clean Cu(111) surface versus an a-SiO$_{2}$ surface with 4.1 OH groups per nm², initial uptake of (cyclopentadienyl)tris(dimethylamido)hafnium after the inhibitor diethyl sulfide (100 Pa; a layer with a one-molecule gap in each cell wherever it stays), precursor at 10 Pa by transition-state theory on optB88-vdW//r²SCAN+rVV10 (no better than guessing on published processes) (remark: r2SCAN+rVV10 missed its lab check on sticking probabilities; first steps on ideal surfaces, not a film's selectivity; one patch of a glass that a learned potential made; the slab has a lower form; this approach missed its lab check on selectivity; uptake on Cu(111) is rough) => lg of the substrate-to-substrate uptake rate ratio, Cu(111) divided by SiO$_{2}$, T = 150 °C -0.1, lg of the substrate-to-substrate uptake rate ratio, Cu(111) divided by SiO$_{2}$, T = 250 °C -0.8, lg of the substrate-to-substrate uptake rate ratio, Cu(111) divided by SiO$_{2}$, T = 350 °C -1.6